Calculated properties

At the PET-OMat-S (machine-learned potential) level, Ga2AlN2As (Imm2) shows a θD^el of 484.4 K. At the PBEsol level, HfZrMoCu (#216) shows a θD^el of 309.8 K. According to HISS, Zr2GeC (R3m) has a θD^el of 508.9 K. At the PBEsol level, Sr2SnTe3Se (#40) shows a θD^el of 169.7 K.